r2SCAN on HSE06 geometries gives substitutional As on the Ge site complexed with substitutional As on the Ge site (AsGe–AsGe) in argutite (GeO2) (charge +1, spin 1/2, about C2v symmetry, nucleus: O with 2 As at 1.81 to 2.01 Å and 1 Ge at 1.95 Å, 2.01 Å from the atom with the most spin, mean of 2 alike) (remark: this charge is never the stable one) a ¹⁷O quadrupolar coupling constant CQ of 9.05 MHz and a spin density integrated over the atom's Voronoi cell of 0.084 electrons.